Computed values

RuTcLa in Imma, #74 | r2SCAN meta-GGA | volume per atom 19.4 Å³ per atom
Cs3AuO (caesium auride oxide) in P6_3/mmc, #194 | r2SCAN meta-GGA | magnetic moment 0.00 μB/atom